DFT results

diffusion of the interstitial H along the coincidence interface of RhAl(110) with O-terminated α-quartz SiO2(0001), 10:6 lattice match, 0° rotation, strains of 0.9% and -1.1% in SiO2 by PBEsol (remark: the same calculation in r2SCAN missed its lab check; an idealized interface; metastable, as the host can rebuild around the defect) => Em along [001] 1.00 eV, Em along [1-10] 1.10 eV, lowest-direction migration energy relative to bulk 0.65 eV, migration barrier in the easiest direction minus the bulk's, plus the segregation energy -1.34 eV
ZrSi2 (Cmcm), Fe migration by the vacancy mechanism, on Zr's site, paired with a vacancy of Zr, axes c < a < b by RPBE on r2SCAN geometries (remark: not checked against measurements; activation energies built on it missed their lab check) => Em along [100] 3.32 eV, in-plane (010) migration barrier, upper bound 3.41 eV, upper limit on the migration energy for diffusion in all three dimensions 4.81 eV, highest saddle-point energy for solute jumps, relative to the most stable solute–vacancy pair 2.18 eV
AlAs, migration of the silicon interstitial, path: the lowest for long-range travel, charge +2 by PBEsol (remark: not checked against measurements) => E_mig 1.42 eV, migration volume (positive if pressure raises the barrier) 7.6 Å^3, rate of change of the diffusion barrier with equibiaxial tensile strain in the (001) plane -34 meV/%, min. dE_m/dε over orientations (uniaxial stress ∥ [110], tensile ε > 0) -46 meV/%, upper limit over orientations of the slope of hopping barrier versus tensile strain, uniaxial loading along [110] 12 meV/%
VN (P-6m2), indium diffusion by exchange with a vacancy, replacing vanadium, with a vanadium-site vacancy as its partner by optB86b-vdW on r2SCAN geometries (remark: not checked against measurements; a structure wasn't relaxed in its final electronic state; activation energies built on it missed their lab check) => barrier to migration parallel to the (001) plane 2.65 eV, upper limit on the migration energy for diffusion in all three dimensions 2.91 eV, highest saddle-point energy for solute jumps, relative to the most stable solute–vacancy pair 1.43 eV
Ti (P63/mmc), Bi migration by the vacancy mechanism, on Ti's site, paired with a vacancy of Ti by PBEsol on r2SCAN geometries (remark: not checked against measurements) => barrier to migration parallel to the (001) plane 0.60 eV, upper limit on the migration energy for diffusion in all three dimensions 0.69 eV, highest saddle-point energy for solute jumps, relative to the most stable solute–vacancy pair 0.38 eV, impurity–vacancy binding energy (positive if attractive) 0.37 eV
MoP (P-6m2), migration of the titanium interstitial by r²SCAN (remark: not checked against measurements) => barrier to migration parallel to the (001) plane 0.69 eV, migration barrier in all three dimensions 0.74 eV, solution energy at the highest saddle point, relative to bulk Ti 6.27 eV
Nb4N3 (I4/mmm), migration of the tin interstitial by optB86b-vdW on r2SCAN geometries (remark: not checked against measurements) => barrier to migration parallel to the (001) plane 2.98 eV, upper limit on the migration energy for diffusion in all three dimensions 3.92 eV, solution energy at the highest saddle point, relative to bulk Sn 10.14 eV
NbN (P-6m2), lithium diffusion by exchange with a vacancy, replacing niobium, with a niobium-site vacancy as its partner by PBEsol on r2SCAN geometries (remark: not checked against measurements; activation energies built on it missed their lab check) => barrier to migration parallel to the (001) plane 2.21 eV, upper limit on the migration energy for diffusion in all three dimensions 3.89 eV, highest saddle-point energy for solute jumps, relative to the most stable solute–vacancy pair 0.43 eV
diffusion of the pair of substitutional Ni and a vacancy on Si sites along the (131) twin boundary in C54 TiSi2, axes ordered a < b < c by r²SCAN (remark: not checked against measurements) => Em along [10-1] 1.50 eV, in-plane diffusion barrier normal to [10-1] 1.68 eV, lowest-direction migration energy relative to bulk 0.65 eV, migration barrier in the easiest direction minus the bulk's, plus the segregation energy -1.40 eV
Pd2Si (P-62m), tungsten diffusion by exchange with a vacancy, replacing palladium, with a palladium-site vacancy as its partner by r²SCAN (remark: not checked against measurements; activation energies built on it missed their lab check) => Em along [001] 1.54 eV, upper limit on the migration energy for diffusion in all three dimensions 2.06 eV, highest saddle-point energy for solute jumps, relative to the most stable solute–vacancy pair 1.54 eV
Ru2Al3 (I4/mmm), calcium diffusion by exchange with a vacancy, replacing ruthenium, with a ruthenium-site vacancy as its partner by PBEsol on r2SCAN geometries (remark: not checked against measurements; activation energies built on it missed their lab check) => barrier to migration parallel to the (001) plane 3.67 eV, upper limit on the migration energy for diffusion in all three dimensions 8.91 eV, highest saddle-point energy for solute jumps, relative to the most stable solute–vacancy pair 3.67 eV
RhSi (Pnma), gold diffusion by exchange with a vacancy, replacing rhodium, paired with a rhodium vacancy, b the shortest and c the longest axis by optB86b-vdW on r2SCAN geometries (remark: not checked against measurements; an upper bound; activation energies built on it missed their lab check) => Em along [010] 2.94 eV, in-plane (001) migration barrier, upper bound 3.07 eV, highest saddle-point energy for solute jumps, relative to the most stable solute–vacancy pair 2.48 eV
rutile GeO2 (P42/mnm), migration of the sulfur interstitial, path: the lowest for long-range travel along one line, charge +2 by PBEsol (remark: not checked against measurements) => E_mig 2.07 eV
diffusion of the pair of substitutional Cu and a vacancy on Si sites in bulk tetragonal MoSi2 by PBEsol (remark: the same calculation in r2SCAN missed its lab check) => E_mig 0.51 eV
diffusion of the Al vacancy along the coincidence interface of RuAl(110) with N-terminated TiN(111), matched at 13:21 surface cells, rotated by 11.3°, TiN strained by 1.7% and -1.2% by r²SCAN (remark: this method missed its lab check; an idealized interface; not relaxed in its magnetic state) => Em along [001] 2.93 eV, Em along [1-10] 2.93 eV, lowest-direction migration energy relative to bulk 0.32 eV, migration barrier in the easiest direction minus the bulk's, plus the segregation energy -1.73 eV
migration of interstitial B along the Σ3 (111) symmetric tilt grain boundary about [1-10] in CsCl-structured NiAl by r²SCAN (remark: not checked against measurements) => Em along [1-10] 0.46 eV, Em along [11-2] 0.46 eV, lowest-direction migration energy relative to bulk 0.21 eV, migration barrier in the easiest direction minus the bulk's, plus the segregation energy -1.28 eV